Crystal, Case, Functional, Remark, Atom-projected weight of Bi at the conduction band edge EC [%], Energy of the minority-spin conduction band edge relative to the majority-spin edge [eV]
bismuth-doped 4H-SiC (P6_3mc) with [Bi_Si] = 3.8×10²⁰ cm⁻³ (0.781% of that sublattice), "ordered array of neutral impurities on quasi-cubic (k) sites, 4 nearest-neighbor C, pure host's r2SCAN lattice, local symmetry 3m, spin-orbit coupling neglected", r2SCAN meta-GGA, "not checked against measurements; another form is close in energy, and other methods may prefer it", 1.8, 0.003